Simulation summary

RhPtCo$_{3}$Al$_{10}$ (Pm, monoclinic), neutral cobalt monovacancy ($\mathrm{V_{Co}}$) (next to 8 Al, 1 Co and 1 Rh), 30-atom simulation cell by PBEsol => average outward movement of the atoms coordinating the defect site -0.004 Å, largest displacement of a host atom 0.081 Å
CuPt-ordered InAlP$_{2}$ (R3m, rhombohedral) by PET-OMAD-S (machine-learned potential) => volume 22.8 Å³/atom